First-principles data

With PET-OMAD-S (machine-learned potential), we obtain for Ta₂Rh in I4/mcm, No. 140 an elastic constant C44 of 58.61 GPa, a Poisson's ratio (Hill average) of 0.385, a longitudinal speed of sound in a polycrystal of 4.343 km/s, a transverse speed of sound in a polycrystal of 1.879 km/s and an elastic Debye temperature of 247.6 K.

With PET-OMat-S+D3(BJ) (machine-learned potential), we obtain for Cs₂LiAlCl₆ in P3̄m1, No. 164 an elastic constant C44 of 4.92 GPa and a Poisson's ratio (Hill average) of 0.271.